At the HSE06 level, the (100) facet of Pd$_6$SnTe$_2$ (#107) (8.0 Å thick) (remark: doubtful: it includes the strain energy of another functional's geometry) shows a surface energy of 0.9 J m⁻².

At the PET-OMat-S (machine-learned potential) level, In3TeSeS2 (P-1) shows a B$_0$ of 38 GPa.

At the HSE03 level, a 2D sheet of V$_3$CrSe$_8$ (#166) (1-layer slab) shows a calculated band-gap energy of 0.0 eV.

According to r2SCAN, CuPd$_{15}$Ag$_{20}$ (#8) has a unit cell dimension a of 16.94 Å, a unit cell dimension b of 8.051 Å and a unit-cell parameter c of 8.875 Å.

According to AM05, Ga substituting for Sn in Zr6AuSn (Pm-3) (1 in 4) (remark: doubtful: it includes the strain energy of another functional's geometry) has a substitutional energy of 0.2 eV.

At the LDA level, a neutral Sb vacancy (V$_{\mathrm{Sb}}$) (site 5 of 5) in In$_6$GaAs$_2$Sb$_5$ (#8) (supercell size: 42 atoms) shows a calculated energy gap between occupied and unoccupied states of 0.000 eV.

According to revTPSS, a Pb-on-Sn substitution (Pb$_{\mathrm{Sn}}$) in a sheet of SnPt$_2$Se$_6$ (on 1 of 4 sublattice sites) (remark: doubtful: it includes the strain energy of another functional's geometry) has a substitutional energy of 1.1 eV.

At the HSE06 level, the (010) surface of Sc6As5Se (C2/m) (17.2 Å film) (remark: doubtful: it includes the strain energy of another functional's geometry) shows a surface energy of 1.6 J m⁻².